DFT results

| Compound | Symmetry | experimental value | Method | Result |
|---|---|---|---|---|
| D8₈ Mn5Si3 | - | density 5.985 g/cm³ (X-ray) | r2SCAN meta-GGA | volumetric mass density 5.89 g/cm3; energy above the lowest-energy combination of other phases -80 meV/atom; cohesive energy of the solid 4.15 eV/atom; DOS at the Fermi level 0.35 per eV per atom |
| Ba2BiI | R-3m | - | r2SCAN+rVV10 | volumetric mass density 5.50 g/cm3; energy above the lowest-energy combination of other phases -15 meV/atom; cohesive energy of the solid 3.70 eV/atom |
| chalcopyrite silver aluminum sulfide | I-42d | density 3.94 g/cm³ (chalcopyrite) | r2SCAN meta-GGA | volumetric mass density 3.89 g/cm3; energy above the lowest-energy combination of other phases -79 meV/atom; cohesive energy of the solid 4.01 eV/atom |
| TlLuTe2 | R-3m | density 7.73 g/cm³ (α-NaFeO2 type, X-ray density) | r2SCAN+rVV10 | volumetric mass density 7.99 g/cm3; energy above the lowest-energy combination of other phases -50 meV/atom; cohesive energy of the solid 4.14 eV/atom |